At the r2SCAN+D4 level, Ga2Ge2SeS (space group R3m) shows a theoretical Kane energy at the minimum direct band gap of 0.57 eV. At the r2SCAN level, ZnAl2Se3 (space group P3m1) shows a theoretical Kane energy at the minimum direct band gap of 2.66 eV. According to r2SCAN+rVV10, K2Se3 (space group No. 71) has a theoretical Kane energy at the minimum direct band gap of 0.00 eV. According to r2SCAN, Ga5As5H5I2BrCl2 (space group No. 31) has a theoretical Kane energy at the minimum direct band gap of 0.48 eV. According to r2SCAN, LiBO2 (space group No. 12) (gap: HSE06, wavelength: 589, thickness: 500) has a theoretical Kane energy at the minimum direct band gap of 0.00 eV. At the r2SCAN+D4 level, GeS (space group No. 166) shows a theoretical Kane energy at the minimum direct band gap of 0.19 eV. At the r2SCAN+U level, MnTiO3 (space group No. 62) shows a theoretical Kane energy at the minimum direct band gap of 0.41 eV, a theoretical blueshift of the optical absorption onset from the electronic band gap of 0.12 eV, a refractive-index anisotropy at 589 nm of 0.089 and an index of refraction n for 589 nm light of 2.90. Experiment gives MnTiO3 (pyrophanite) a refractive index of 2.48 (at 589 nm, single listed index). Experiment gives MnTiO3 (pyrophanite, R-3) a size of the birefringence of 0.27 (at 589 nm). According to r2SCAN, GaAl2Sb3 (space group No. 9) has a theoretical Kane energy at the minimum direct band gap of 0.00 eV. According to r2SCAN, WSe2 (space group No. 187) has a theoretical Kane energy at the minimum direct band gap of 3.52 eV. At the r2SCAN+rVV10 level, InS (space group R3m) shows a theoretical Kane energy at the minimum direct band gap of 2.75 eV. According to r2SCAN, Ta2O3Cl3 (space group Cmmm) (gap: HSE06, wavelength: 605, thickness: 500) has a theoretical Kane energy at the minimum direct band gap of 0.00 eV. At the r2SCAN+U level, Ta2V4O9 (space group P-3c1) shows a theoretical Kane energy at the minimum direct band gap of 0.00 eV, a theoretical blueshift of the optical absorption onset from the electronic band gap of 0.05 eV, a refractive-index anisotropy at 589 nm of 0.071 and an index of refraction n for 589 nm light of 3.07. According to r2SCAN+U, CaYCrTcO6 (space group No. 4) has a theoretical Kane energy at the minimum direct band gap of 0.03 eV, a theoretical blueshift of the optical absorption onset from the electronic band gap of 0.89 eV, a refractive-index anisotropy at 589 nm of 0.074 and an index of refraction n for 589 nm light of 2.62. According to r2SCAN, Fe2CoAs2P4 (space group No. 2) (gap: G0W0, wavelength: 248, thickness: 500) has a theoretical Kane energy at the minimum direct band gap of 0.01 eV. According to r2SCAN+U, Ca3Y9Al18CrSiO48 (space group No. 1) has a theoretical Kane energy at the minimum direct band gap of 0.01 eV, a theoretical blueshift of the optical absorption onset from the electronic band gap of 0.06 eV, a refractive-index anisotropy at 589 nm of 0.035 and an index of refraction n for 589 nm light of 1.85. According to r2SCAN, HfTiMoO7 (space group No. 63) (gap: HSE06, wavelength: 589, thickness: 500) has a theoretical Kane energy at the minimum direct band gap of 0.01 eV.